First-principles data

crystal; space group; case; functional; remark; result
Mg2Ta2O7; Fd-3m; -; SCAN; -; harmonic mean of the directional hole effective masses 1.597 m_e
La2CoNiC; P4/mmm; -; MACE-MPA-0 (machine-learned potential); -; ΔHf -0.21 eV per atom
YAgCuSn; F-43m; -; optPBE-vdW; without LO-TO splitting; highest-frequency Γ mode without LO–TO splitting 155 cm⁻¹
Cr3Si-type Nb3Sb; -; +2% [001] uniaxial strain; DFT (r2SCAN); -; "density of states within about 0.2 eV of the Fermi energy 0.502 states/eV per atom; strain-induced change in total energy 6.109 meV atom⁻¹; uniaxial stress (+ tensile, − compressive) 5.398 GPa"
Lu2ScAlO6; C2/m; -; DFT (r2SCAN); -; ΔHf -3.64 eV per atom
Co3Cu2Ni; C2/m; -; DFT-PBEsol; -; cell volume per atom 10.8 A^3/atom
Mg3SSe2; Immm; -; DFT-PBEsol; -; "harmonic mean of the directional hole effective masses 0.675 m_e; median of the optical transition energies 5.760 eV"
FeS6F2; P-1; spins antiparallel between neighbouring (010) planes; MS0; -; total magnetic moment per atom 0.00 μB per atom
Ti2MoS2Se4; P3m1; -; rev-vdW-DF2; -; ΔHf -0.97 eV per atom
Pd2AlPb3; Fmm2; -; DFT (r2SCAN); -; lowest zone-centre optic mode frequency (negative when imaginary) 36.20 cm⁻¹
Fe8Co4GaGe3; P-43m; -; DFT (r2SCAN); -; "mass density 8.681 g cm⁻³; mean nearest-neighbor separation 2.463 Å; cell length a 5.704 Å; avg. NN distance at the Ga site (8 neighbors) 2.482 Å"
Ta2Co3Al; Cmmm; -; EAM (force field); without LO-TO splitting; highest-frequency Γ mode without LO–TO splitting 283 cm⁻¹